DFT results

compound; symmetry; method; remark; formation energy [eV/atom]; lab value
monoclinic Al2Ga2InYN6; Cm; LDA; -; -1.07; -
tetragonal WSnTe8; P422; optB88-vdW; -; 0.14; -
monoclinic Sn5Si3; Cm; r2SCAN; -; 0.16; -
Sn2GeSi; P-4m2; LDA; -; 0.08; -
Al2InN3; I4/mmm; PET-OMat-S (machine-learned potential); -; -0.54; -
trigonal ReW3S2Se6; P3m1; rev-vdW-DF2; -; -0.53; -
rhombohedral AlGa4As2Sb3; R3m; PBE; -; -0.22; -
trigonal Sn6AgAu5; P-3m1; vdW-DF; -; -0.02; -
tetragonal PdLi2H4; I4/mmm; PET-OMat-S (machine-learned potential); -; -0.34; -
monoclinic Al10VKO17; Cm; PBE+U; -; -3.28; -
trigonal Cd3O2S; P-3m1; MACE-MPA-0 (machine-learned potential); -; -0.87; -
monoclinic ScAuCl4; C2/m; PBE+D3(BJ); -; -1.40; -
tetragonal InLuN2; P4/mmm; MACE-MPA-0 (machine-learned potential); -; -0.84; -
rutile HfO2; -; PW91; doubtful: it includes the strain energy of another functional's geometry; -3.51; HfO2 (hafnia): formation enthalpy = -1113 kJ/mol (298.15 K)
orthorhombic NiIrSi2; Pmn21; PBE; -; -0.61; -
orthorhombic PdCoPr; Cmcm; PBE; -; -0.29; -
rhombohedral GeGa2Te4; R-3m; r2SCAN+rVV10; -; -0.17; -
rhombohedral AgScTe2; R3m; PBE; -; -0.80; -
WO3; Pm-3m; PBEsol; -; -2.18; formation enthalpy = -843 kJ/mol (ReO3 type)
trigonal SnTiS3Se; P3m1; PET-OMat-S+D3(BJ) (machine-learned potential); -; -0.88; -
cubic V2CdSe4; Fd-3m; MACE-MPA-0 (machine-learned potential); -; -0.62; -
hexagonal TiZrN2; P-6m2; PET-MAD-S 1.6 (machine-learned potential); -; -1.88; -
D022 GaMn3; I4/mmm; PBE; doubtful: it includes the strain energy of another functional's geometry; -0.11; -
Li3SrGaTe4; P-43m; PBE; -; -0.74; -
trigonal Pb2Ge5C; P3m1; PBE; doubtful: it includes the strain energy of another functional's geometry; 0.64; -
Ga4AlP5; I-4; PBE+D3; -; -0.48; -
rhombohedral Pb7S4Se3; R3m; PBE; -; -0.56; -
orthorhombic AlB5N6; Amm2; rev-vdW-DF2; -; -1.10; -
monoclinic La2Cl3Br3; Pm; PBE; doubtful: it includes the strain energy of another functional's geometry; -2.27; -
GaC6; P6/mmm; optB88-vdW; doubtful: it includes the strain energy of another functional's geometry; 0.26; -
HfZrS4; P-1; r2SCAN+D3(BJ); -; -1.88; -
Ge2BiSb3Te8; Pm; r2SCAN+rVV10; -; 0.02; -